At the PBEsol level, a Si_Sn⁰ center (site 4 of 4) in Si3GeSn2 in P3m1 (36-atom cell) shows a density of states within about 0.4 eV of the Fermi energy of 0.195 states/eV per atom.

According to WC, a (11-20) slab of WNb3C4 in R-3m (7.8 Å film) has a WF of 3.8 eV.

According to r²SCAN, a V_Bi⁰ center in Bi2Mn2Ra in I4/mmm (25-atom cell) (remark: doubtful: a missing or small moment may come from starting with too little spin, or none) has a net spin magnetic moment per cell of 0.000 μB.

At the rVV10 level, a Pb_Ti center in ordered TiCl1.5I1.5 in Amm2 (1 in 8) shows a density of states within about 0.4 eV of the Fermi energy of 0.718 states/eV per atom, a spin polarization near E_F of 26.65 %, a net spin magnetic moment per cell of 1.993 μB and a maximum atom-resolved spin moment of 0.848 μB.

According to r²SCAN, a Ru_Co⁰ center (next to 9 Co and 3 Ni) in NiCo2Ru in P3m1 (36-atom cell) (remark: doubtful) has a net spin magnetic moment per cell of 38.45 μB.

At the PBEsol level, the (100) surface of V2In in I4/mmm (6.3 Å film) shows a γ_surf of 2.3 J m⁻².

At the r2SCAN+SOC level, a V_Hf⁰ center (next to 12 Al, 1 Hf and 3 Sc) in Al8Hf3Sc in P3m1 (36-atom cell, from the pure elements) (remark: doubtful: it includes the strain energy of another functional's geometry) shows a formation energy of 2.4 eV.

According to PBEsol, a (001) slab of CuZrHfSi4 in Cmcm (3.7 Å film) has a density of states within about 0.2 eV of the Fermi energy of 0.512 states/eV per atom.

At the HSE12 level, a (11-20) slab of SnMgF6 in R-3 (10.6 Å film) shows a theoretical E_g^dir of 7.868 eV.

At the HSE06 level, VRh2Ga in P4/mmm shows a density of states within about 0.4 eV of the Fermi energy of 0.503 states/eV per atom.

According to HSE06, a (100) slab of AlGa2N2P in Imm2 (10.2 Å film) has a γ_surf of 1.0 J m⁻².

According to r2SCAN+D3(BJ), NbTiSi in P-62m has a volume of 16 Å³/atom.

At the HSE12 level, ZnBaSe2 in P4_2/m shows a theoretical largest gap near E_F of 3.192 eV and a theoretical energy gap between occupied and unoccupied states of 3.192 eV.

At the HSE06 level, a Sc_Ba⁰ center in ScBaB2O6 in R-3 (40-atom cell, from the pure elements) (remark: doubtful: it includes the strain energy of another functional's geometry) shows a formation energy of -0.6 eV.

According to HSE06, GaNiLa2Si2 in Imm2 has a density of states within about 0.2 eV of the Fermi energy of 0.371 states/eV per atom.

According to HISS, 1T-HfSe2 in P-3m1 has a theoretical largest gap near E_F of 1.491 eV and a theoretical energy gap between occupied and unoccupied states of 1.491 eV. When it is measured, the band gap is 1.13 eV (CdI2 type, indirect, optical absorption).